Simulation summary

HSE06 ΔSCF on r2SCAN geometries run on non-crystalline In-Zn oxide of metal composition In:Zn = 1:1, O atom (neighbours In at 2.05 Å (which has 4 O), In at 2.06 Å (5 O), In at 2.15 Å (6 O); 3.3 Å from the defect) at an O vacancy (charge +2; the missing O was bonded to 4 In; nearest metals In at 2.3 Å, In at 2.5 Å, In at 2.7 Å, In at 2.8 Å and Zn at 3.1 Å) (remark: not checked against measurements; a learned potential made the glass; includes a lasting rearrangement of the glass; without the cell's charged background, about 0.2 eV higher per unit of positive charge) finished: O 1s chemical shift in binding energy, referenced to the average of all O sites in the defect-free film = 0.32 eV
PBEsol ΔSCF on HSE06 geometries run on all-amorphous HfO₂-on-Al₂O₃ stack, O atom (bonded to 3 Al at 1.80 to 1.82 Å; 2.4 Å from the defect's centre; 3.9 Å into the amorphous Al2O3 from the other interface) at an O vacancy (charge 0; 5.1 Å into the amorphous Al2O3 from the interface) in a stack (remark: atoms' shifts narrowly missed their lab check; one small model of the interface) finished: XPS binding-energy shift of O 1s from the same atom's defect-free value = 0.10 eV, initial-state contribution to the O 1s core-level shift relative to the same atom without the defect = 0.32 eV, final-state term of ΔEB(O 1s) relative to the same atom in the defect-free model = -0.22 eV
PBEsol ΔSCF on HSE06 geometries run on Si₄O₅N₂ on (001)-oriented Si, O atom (bonded to 2 Si at 1.61 to 1.64 Å with an angle of 152°; 3.4 Å from the defect's centre; 0.6 Å into the amorphous Si4O5N2 from the interface) at an O vacancy with added H (charge +1; 0.1 Å into the Si from the interface) in a stack (remark: atoms' shifts narrowly missed their lab check; one small model of the interface) finished: EB − ⟨EB⟩ for O 1s (average taken inside the amorphous Si₄O₅N₂ without the defect) = -0.19 eV, initial-state contribution to the O 1s core-level shift relative to the mean line position inside defect-free amorphous Si₄O₅N₂ = 0.73 eV, final-state shift ΔEFS(O 1s) vs. the mean line inside a-Si₄O₅N₂ without the defect = -0.92 eV
r2SCAN ΔSCF on r2SCAN+rVV10 geometries run on pristine platinum (111) substrate, O atom (bonded to C, and to Pt of the surface) of intact adsorbed HCOOH, coverage 0.94 × 10¹⁴ cm⁻² (remark: not checked against measurements) finished: O 1s binding energy shift relative to O bonded to C in gas-phase HCOOH (work function of the adsorbate-free surface added) = -1.15 eV, O 1s BE shift, initial-state part (adsorbate-free surface WF added, reference: O bonded to C in gas-phase HCOOH) = 2.28 eV, electronic relaxation part of the work-function-corrected oxygen 1s XPS shift vs. O attached to C in HCOOH vapour (Φ of the adsorbate-free surface added) = -3.43 eV
HSE06 ΔSCF on r2SCAN+rVV10 geometries run on silanol-terminated SiO₂ (α-cristobalite, (101) face) with 4.9 single ≡Si–OH sites per nm², O atom (in CHMnO2; bonded to C; accepting an H bond from O) of the adsorbed product of the step O-Mn(EtCp)* + HCOOH → O-Mn(O2CH)* + EtCpH (earlier: Mn(EtCp)2 binds at O-H and loses EtCp as EtCpH), coverage 0.61 × 10¹⁴ cm⁻² (remark: not checked against measurements; the product may have lower forms) finished: O 1s core-electron binding energy shift (ΔCEBE) relative to O bound to C in an isolated HCOOH molecule = -1.11 eV
PBEsol ΔSCF on r2SCAN geometries run on sandwich of non-crystalline Al₂O₃ between TiN(001) slabs (oxygen content raised by 5.2 atoms per nm²), O atom (bonded to 4 Al at 1.84 to 2.18 Å; 2.9 Å from the defect's centre; 5.0 Å into the amorphous Al2O3 from the electrode's outer plane) at an O vacancy (2.1 Å into the amorphous Al2O3 from the electrode's outer plane) in a stack (remark: atoms' shifts narrowly missed their lab check; one small model of the interface; the stack has a lower, rebuilt form; the shift's zero is unsure by a few tenths of an eV) finished: O 1s core-level shift relative to the mean binding energy 3 to 5.5 Å from the metal in defect-free amorphous Al₂O₃ = 1.70 eV, O 1s ΔBE, initial-state part (ref. mean line 3–5.5 Å from the metal in defect-free a-Al₂O₃) = 1.80 eV, core-hole screening contribution to the O 1s binding energy shift, referenced to the average over sites 3–5.5 Å from the metal in defect-free a-Al₂O₃ = -0.10 eV
PBEsol ΔSCF on r2SCAN+rVV10 geometries run on pristine titanium (0001) substrate, O atom (in O2Ru; bonded to Ru, and to 3 Ti of the surface; one of 2 alike) of reacted RuO4 (split into ORu (on Ti) and 3 × O (on Ti)), coverage 0.84 × 10¹⁴ cm⁻² (remark: not checked against measurements; other products may be lower) finished: O 1s binding energy shift relative to O bonded to Ru in gas-phase RuO₄ (work function of the adsorbate-free surface added) = -3.92 eV
LAK ΔSCF on r2SCAN geometries run on amorphous-phase InGaZnO₄, O atom (neighbours Zn at 2.03 Å (which has 4 O), Zn at 2.14 Å (4 O), In at 2.16 Å (5 O), In at 2.18 Å (6 O); 2.6 Å from the defect) at an O vacancy holding one H (charge -1; as H on metal; the missing O was bonded to 3 In and 1 Zn; nearest metals In at 2.1 Å, In at 2.1 Å, In at 2.4 Å, Zn at 2.4 Å and Zn at 3.0 Å) (remark: not checked against measurements; a learned potential made the glass; it may ionize in a larger cell; metals trap two of the electrons, and in HSE06 such forms are almost never as stable as charge +1; without the cell's charged background, about 0.2 eV higher per unit of positive charge) finished: O 1s chemical shift in binding energy, referenced to the average of all O sites in the defect-free film = -0.87 eV
r2SCAN ΔSCF on HSE06 geometries run on interface model of monoclinic HfO₂(001) on a-SiO₂, O atom (bonded to 1 H at 0.98 Å, 1 Si at 1.68 Å and 1 Hf at 2.33 Å; bonded to the added H; 1.5 Å into the amorphous SiO2 from the interface) at an O vacancy with added 2 H (charge +4; 0.1 Å into the amorphous SiO2 from the interface) in a stack (remark: atoms' shifts narrowly missed their lab check; one small model of the interface; the passivant doesn't stay bonded at the defect) finished: XPS binding-energy shift of O 1s from the same atom's defect-free value = 4.15 eV
r2SCAN ΔSCF on HSE06 geometries run on all-amorphous ZrO₂-on-Al₂O₃ stack, O atom (bonded to 3 Zr at 2.01 to 2.17 Å; 2.4 Å from the defect's centre; 1.5 Å into the amorphous ZrO2 from the interface) at an O vacancy (charge -1; spin moment 1 μB; 0.1 Å into the amorphous Al2O3 from the interface) in a stack (remark: atoms' shifts narrowly missed their lab check; one small model of the interface; the mean of any spin-split line) finished: XPS binding-energy shift of O 1s from the same atom's defect-free value = -0.03 eV
HSE06 ΔSCF on r2SCAN geometries run on amorphous multicomponent oxide with In, Ga and Zn cations in a mole ratio of 1:3:6, O atom (neighbours Zn at 1.92 Å (which has 4 O), Zn at 2.00 Å (5 O), In at 2.02 Å (4 O); 2.41 Å from the defect) at an O vacancy with one H 2.9 Å away (charge -1; as H on metal; the missing O was bonded to 1 Ga and 2 Zn; the metals nearest to the vacant site are Ga at 1.5 Å, Zn at 1.7 Å, Zn at 1.8 Å, Zn at 2.7 Å and Ga at 3.3 Å) (remark: not checked against measurements; a learned potential made the glass; metals trap two of the electrons, and in HSE06 such forms are almost never as stable as charge +1; without the cell's charged background, about 0.2 eV higher per unit of positive charge) finished: O 1s chemical shift in binding energy, referenced to the average of all O sites in the defect-free film = -0.68 eV
LAK ΔSCF on r2SCAN geometries run on non-crystalline In-Ga oxide of metal composition In:Ga = 1:2, O atom (of a hydroxyl; neighbours Ga at 1.91 Å (which has 4 O), In at 2.29 Å (6 O), In at 2.33 Å (6 O); H at 0.991 Å; 0.99 Å from the defect) at interstitial H (charge +1; as a hydroxyl; nearest metals Ga at 2.4 Å, Ga at 2.5 Å, In at 2.5 Å, Ga at 2.6 Å and In at 2.8 Å) (remark: a learned potential made the glass; without the cell's charged background, about 0.2 eV higher per unit of positive charge) finished: O 1s chemical shift in binding energy, referenced to the average of all O sites in the defect-free film = 1.79 eV
r2SCAN ΔSCF run on amorphous multicomponent oxide with In, Ga and Zn cations in a mole ratio of 5:1:6, O atom (neighbours In at 2.09 Å (which has 5 O), Zn at 2.15 Å (4 O), Zn at 2.16 Å (5 O), In at 2.26 Å (6 O)), quenched sample no. 5, free of defects (remark: not checked against measurements; a learned potential made the glass) finished: O 1s chemical shift in binding energy, referenced to the average of all O sites in the defect-free film = 0.02 eV
HSE06 ΔSCF on r2SCAN geometries run on amorphous Ga2O3, O atom (of a hydroxyl; neighbours Ga at 1.87 Å (which has 4 O), Ga at 2.22 Å (5 O); H at 0.969 Å; 0.97 Å from the defect) at interstitial H (charge +1; as a hydroxyl; nearest metals Ga at 2.4 Å, Ga at 2.7 Å, Ga at 3.1 Å, Ga at 3.3 Å and Ga at 3.3 Å) (remark: a learned potential made the glass; without the cell's charged background, about 0.2 eV higher per unit of positive charge) finished: O 1s chemical shift in binding energy, referenced to the average of all O sites in the defect-free film = 1.52 eV
HSE06 ΔSCF run on all-amorphous Al₂O₃-on-SiO₂ stack, O atom (bonded to 3 Al at 1.78 to 1.89 Å; 3.0 Å from the defect's centre; 3.1 Å into the amorphous Al2O3 from the interface) at an O vacancy with added 2 H (charge 0; 1.3 Å into the amorphous Al2O3 from the interface) in a stack (remark: atoms' shifts narrowly missed their lab check; one small model of the interface) finished: EB − ⟨EB⟩ for O 1s (average taken inside the amorphous Al₂O₃ without the defect) = -0.40 eV
LAK ΔSCF on r2SCAN geometries run on metal-insulator-metal stack (amorphous SiO₂, Ru(0001) electrodes, O excess of 1.1 atoms/nm²), O atom (bonded to 1 Si at 1.58 Å and 1 La at 2.25 Å with an angle of 110°; bonded to the added La; 3.5 Å into the amorphous SiO2 from the electrode's outer plane) at La on Si's site (2.8 Å into the amorphous SiO2 from the electrode's outer plane) in a stack (remark: atoms' shifts narrowly missed their lab check; one small model of the interface) finished: XPS binding-energy shift of O 1s from the same atom's defect-free value = -2.02 eV
r2SCAN ΔSCF on HSE06 geometries run on all-amorphous HfO₂-on-InGa₃Zn₂O₈ stack, O atom (bonded to 1 H at 1.00 Å, 1 Ga at 1.87 Å and 1 In at 2.13 Å; bonded to the added H; 2.5 Å into the amorphous InGa3Zn2O8 from the interface) at a Ga vacancy with added H (charge -2; 3.0 Å into the amorphous InGa3Zn2O8 from the interface) in a stack (remark: atoms' shifts narrowly missed their lab check; one small model of the interface; includes a wider rearrangement of the stack; an unsure alignment) finished: EB − ⟨EB⟩ for O 1s (average taken inside the amorphous InGa₃Zn₂O₈ without the defect) = 0.79 eV
LAK ΔSCF on r2SCAN geometries run on amorphous In2O3, O atom (neighbours In at 2.11 Å (which has 6 O), In at 2.14 Å (5 O), In at 2.15 Å (6 O), In at 2.25 Å (6 O)), defect-free, quenched sample 6 (remark: not checked against measurements; a learned potential made the glass) finished: O 1s chemical shift in binding energy, referenced to the average of all O sites in the defect-free film = 0.44 eV
r2SCAN ΔSCF run on non-crystalline In-Zn oxide of metal composition In:Zn = 1:3, O atom (neighbours Zn at 1.91 Å (which has 3 O), In at 2.11 Å (6 O), Zn at 2.13 Å (4 O), Zn at 2.18 Å (4 O); 2.73 Å from the defect) at an O vacancy (charge +2; the missing O was bonded to 4 Zn; nearest metals Zn at 1.5 Å, Zn at 1.9 Å, Zn at 2.8 Å, Zn at 2.9 Å and Zn at 3.0 Å) (remark: not checked against measurements; a learned potential made the glass; includes a lasting rearrangement of the glass; without the cell's charged background, about 0.2 eV higher per unit of positive charge) finished: O 1s chemical shift in binding energy, referenced to the average of all O sites in the defect-free film = 0.51 eV
HSE06 ΔSCF on r2SCAN geometries run on ZrHfO₄ (Pc, #7), silicon–nitrogen defect pair (SiHf–NO), polar orthorhombic phase, Hf and Zr in alternate (001) planes, charge +3, on the O site with 2 Hf at 2.04 to 2.13 Å and 1 Zr at 2.17 Å, atom: O with 1 N at 1.47 Å, 1 Hf at 2.12 Å and 1 Zr at 2.35 Å, 1.5 Å from the defect (remark: such values missed their lab check) finished: O 1s XPS chemical shift vs. the equivalent site in the defect-free crystal = 2.27 eV, O 1s core-level binding energy shift relative to the average over O sites in the perfect crystal = 2.03 eV
PBEsol ΔSCF on HSE06 geometries run on o-Hf₀.₅Zr₀.₅O₂(100) on a-SiO₂, O atom (bonded to 1 Si at 1.59 Å and 1 Hf at 2.03 Å with an angle of 119°; 2.6 Å from the defect's centre; 1.1 Å into the amorphous SiO2 from the interface) at an O vacancy with added N (charge +1; 0.6 Å into the orthorhombic Hf0.5Zr0.5O2 from the interface) in a stack (remark: atoms' shifts narrowly missed their lab check; one small model of the interface; the alloy is an ordered stand-in; includes a wider rearrangement of the stack) finished: XPS binding-energy shift of O 1s from the same atom's defect-free value = 0.24 eV, initial-state contribution to the O 1s core-level shift relative to the same atom without the defect = 0.26 eV, final-state term of ΔEB(O 1s) relative to the same atom in the defect-free model = -0.02 eV
r2SCAN ΔSCF on r2SCAN+rVV10 geometries run on bare β-Si3N4(0001), O atom (bonded to C, and to Si of the surface; one of 2 alike) of intact adsorbed CoCp(CO)2, coverage 0.67 per nm² (remark: not checked against measurements; the surface is metastable, as it has a lower form) finished: core-level O 1s binding-energy shift (relative to O bonded to C in gaseous CoCp(CO)2) = -1.08 eV, initial-state part of the O 1s shift (relative to O bonded to C in gaseous CoCp(CO)2) = 0.12 eV, final-state (screening) part of the O 1s shift (relative to O bonded to C in gaseous CoCp(CO)2) = -1.20 eV
PBEsol ΔSCF on HSE06 geometries run on GeO2 on Ge(001), O atom (bonded to 1 H at 0.96 Å and 1 Ge at 1.73 Å with an angle of 117°; bonded to the added H; 2.0 Å into the amorphous GeO2 from the interface) at interstitial H (charge -1; 2.6 Å into the amorphous GeO2 from the interface) in a stack (remark: atoms' shifts narrowly missed their lab check; one small model of the interface; atoms move off their sites; the H stays a proton, with its electrons on the stack's own atoms) finished: XPS binding-energy shift of O 1s from the same atom's defect-free value = 0.83 eV, initial-state contribution to the O 1s core-level shift relative to the same atom without the defect = -0.33 eV, final-state term of ΔEB(O 1s) relative to the same atom in the defect-free model = 1.16 eV
PBEsol ΔSCF on HSE06 geometries run on SiO₂ on (001)-oriented Si, O atom (bonded to 2 Si at 1.60 to 1.73 Å with an angle of 137°; 3.7 Å from the defect's centre; 0.2 Å into the amorphous SiO2 from the interface) at a regular Si-Si bond with added H (charge -1; 0.3 Å into the amorphous SiO2 from the interface) in a stack (remark: atoms' shifts narrowly missed their lab check; one small model of the interface; the passivant doesn't stay bonded at the defect) finished: XPS binding-energy shift of O 1s from the same atom's defect-free value = -1.13 eV, initial-state contribution to the O 1s core-level shift relative to the same atom without the defect = -0.90 eV, final-state term of ΔEB(O 1s) relative to the same atom in the defect-free model = -0.23 eV
HSE06 ΔSCF on r2SCAN geometries run on monoclinic HfO₂ (P2₁/c, #14), zirconium–magnesium defect pair (ZrHf–MgHf), charge 0, atom: O with 1 O at 1.50 Å, 1 Hf at 2.19 Å, 1 Zr at 2.22 Å and 1 Mg at 2.27 Å, 2.2 Å from the defect (remark: such values missed their lab check) finished: O 1s XPS chemical shift vs. the equivalent site in the defect-free crystal = 2.52 eV, O 1s core-level binding energy shift relative to the average over O sites in the perfect crystal = 2.26 eV
HSE06 ΔSCF on r2SCAN+rVV10 geometries run on pristine GaAs (110) facet, O atom (bonded to C and Si, and to Ga of the surface; one of 2 alike) of intact adsorbed Si(OEt)4, coverage 0.74 × 10¹⁴ cm⁻² (remark: not checked against measurements) finished: O 1s core-electron binding energy shift (ΔCEBE) relative to O bonded to C and Si in the free TEOS molecule = 0.50 eV
LAK ΔSCF on r2SCAN geometries run on non-crystalline In-Ga oxide of metal composition In:Ga = 3:1, O atom (neighbours Ga at 1.85 Å (which has 4 O), In at 2.16 Å (5 O), In at 2.24 Å (3 O); 3.08 Å from the defect) at an O vacancy (charge 0; the missing O was bonded to 3 In; nearest metals In at 1.6 Å, In at 2.2 Å, In at 2.6 Å, In at 2.8 Å and Ga at 3.0 Å) (remark: not checked against measurements; a learned potential made the glass) finished: O 1s chemical shift in binding energy, referenced to the average of all O sites in the defect-free film = 0.18 eV
PBEsol ΔSCF on HSE06 geometries run on Al₂O₃/4H-SiC(0001) interface, O atom (bonded to 3 Al at 1.79 to 1.80 Å; 2.0 Å from the defect's centre; 3.0 Å into the amorphous Al2O3 from the interface at the Si face (0001) of 4H-SiC) at interstitial H (charge -1; 2.9 Å into the amorphous Al2O3 from the interface at the Si face (0001) of 4H-SiC) in a stack (remark: atoms' shifts narrowly missed their lab check; one small model of the interface; includes a wider rearrangement of the stack) finished: XPS binding-energy shift of O 1s from the same atom's defect-free value = -1.52 eV, initial-state contribution to the O 1s core-level shift relative to the same atom without the defect = -1.74 eV, final-state term of ΔEB(O 1s) relative to the same atom in the defect-free model = 0.22 eV
r2SCAN ΔSCF on r2SCAN+rVV10 geometries run on bare, unpassivated (1-102) surface of the α polymorph of Al₂O₃, O atom (in C5H7O2; bonded to C, and to Al of the surface; accepting an H bond from O; one of 2 alike) of reacted acetylacetone (enol) (split into C5H7O2 (on Al) and H (on O)), coverage 0.82 × 10¹⁴ cm⁻² (remark: not checked against measurements; other products may be lower) finished: core-level shift (CLS) of O 1s with respect to O bound to C in the free acetylacetone molecule = -0.22 eV, initial-state part of the O 1s shift (relative to O bonded to C in gaseous Hacac) = 0.58 eV, screening (final-state) part of the O 1s binding-energy shift vs. O bonded to C in gas-phase acetylacetone = -0.80 eV
r2SCAN ΔSCF on r2SCAN+rVV10 geometries run on hydroxylated hexagonal La2O3(0001), with 10.0 OH per nm², surface O atom (bonded to 2 H and La; donating an H bond to O; 0.7 Å above the adsorbate-free surface's top heavy atom) beside reacted SiHCl3 (split into Cl2HSi (on O) and Cl (on La)), coverage 0.83 per nm² (remark: its lab check passed, but had no case like this; one of several forms of this termination; the surface is metastable, as it has a lower form; the substrate's O line converged slowly; other products may be lower; a little less sure, as it converged slowly) finished: XPS chemical shift of O 1s from the substrate component = 4.06 eV, final-state contribution to the O 1s core-level shift relative to the substrate peak = 2.15 eV
r2SCAN ΔSCF on HSE06 geometries run on amorphous Al2O3 on amorphous InGaZn4O7, O atom (bonded to 2 Al at 1.73 to 1.78 Å and 1 Zn at 1.91 Å; 2.9 Å from the defect's centre; 0.8 Å into the amorphous Al2O3 from the interface) at an O vacancy with added 2 H (charge +2; 0.1 Å into the amorphous Al2O3 from the interface) in a stack (remark: atoms' shifts narrowly missed their lab check; one small model of the interface; includes a wider rearrangement of the stack; atoms move off their sites) finished: EB − ⟨EB⟩ for O 1s (average taken inside the amorphous Al₂O₃ without the defect) = 0.34 eV
r2SCAN ΔSCF run on non-crystalline In-Ga oxide of metal composition In:Ga = 1:5, O atom (neighbours Ga at 1.75 Å (which has 4 O), Ga at 1.76 Å (4 O); 1.56 Å from the defect) at an O vacancy (charge +2; the missing O was bonded to 2 Ga; nearest metals Ga at 2.7 Å, Ga at 2.7 Å, Ga at 2.9 Å, Ga at 2.9 Å and Ga at 3.4 Å) (remark: not checked against measurements; a learned potential made the glass; includes a lasting rearrangement of the glass; without the cell's charged background, about 0.2 eV higher per unit of positive charge) finished: O 1s chemical shift in binding energy, referenced to the average of all O sites in the defect-free film = -0.85 eV